DFT results

formula, space group, system, functional, remark, result
Rh2Ni, Pmmn, -, MACE-MPA-0 (machine-learned potential), -, volume 13.3 Å³/atom
4H-silver(I) iodide, P63mc, "nanosheet, layer number N = 1", r²SCAN, -, hole mass (harmonic mean over directions) 0.571 m_e
Ta3TiC2Sn2, P3m1, -, GGA-PBEsol, -, volume 15.2 Å³/atom
L21 ScPd2Al (110) surface, -, slab thickness = 8.9 Å, r²SCAN+SOC, -, work function 4.00 eV
Ti6C3N2, C2/m, "(110) surface, 8.7 Å film", r²SCAN, -, work function 2.86 eV
BaPdIn (001) surface, C2/m, slab thickness = 5.7 Å, GGA-PBEsol, doubtful, density of states within about 0.2 eV of the Fermi level 0.679 states/eV per atom
KIO3, R3c, -, GGA-PBEsol, doubtful, lattice constant c 15.50 Å
Nb4VGa3 (101) surface, I4/mcm, slab thickness = 11.1 Å, BEEF-vdW, doubtful: it includes the strain energy of another functional's geometry, surface energy 2.23 J/m2
Si6C5Ge, Pm, -, r²SCAN, -, lattice constant a 5.615 Å; lattice constant b 3.158 Å; lattice constant c 7.943 Å
NiAs-type niobium monosulfide (10-10) surface, P63/mmc, slab thickness = 8.5 Å, HSE, doubtful: it includes the strain energy of another functional's geometry, surface energy 0.99 J/m2
Hf2MoRu, P4/mmm, -, GGA-PBEsol, -, lowest optical phonon at the zone centre (negative if imaginary) 97.39 cm⁻¹
Ti2ZrMoSe8, -, nanosheet, r²SCAN+D3(BJ)-ATM, -, work function 5.59 eV